Task: estimate the r²SCAN+U result for NaLi2VO4 [#121].
Answer: compression modulus 56 GPa

Task: estimate the r²SCAN result for CoSe2 [P-3m1].
Answer: compression modulus 56 GPa